AlCl4Zn [P-3, no. 147] by r2SCAN meta-GGA => calculated density 2.31 g/cm³, decomposition energy (negative if stable) 21 meV/atom, E_coh 3.22 eV atom⁻¹
Rh2RuTa [P4/mmm, no. 123] by r2SCAN meta-GGA => calculated density 14.03 g/cm³, decomposition energy (negative if stable) 19 meV/atom, E_coh 6.79 eV atom⁻¹, N(EF) 0.75 per eV per atom